We ran r2SCAN on an isolated As solute atom in monoclinic NbB₃ in C2/c and found that its heat of solution of As on Nb's site is 3.46 eV, its heat of solution of As on Nb's site at saturation is 4.93 eV and its change of volume by one atom of As on Nb's site is 3.5 Å³.